First-principles data

At the r2SCAN+rVV10 level, a MgAu(111)/BaSi2O5(100) junction shows a minimum distance across the interface d_min of 1.96 Å and an interface dipole barrier of 2.83 eV.
According to r2SCAN+rVV10, a ScPd3(111)/NaBiO3(0001) junction has a minimum distance across the interface d_min of 1.96 Å and an interface dipole barrier of 1.17 eV.
At the r2SCAN+rVV10 level, Pnma NiSi(001) on P4mm BaTiO3(110) shows a minimum distance across the interface d_min of 1.65 Å.
According to r2SCAN+rVV10, a HoTl(110)/InSb(110) junction has a minimum distance across the interface d_min of 2.93 Å and an interface dipole barrier of -0.311 eV.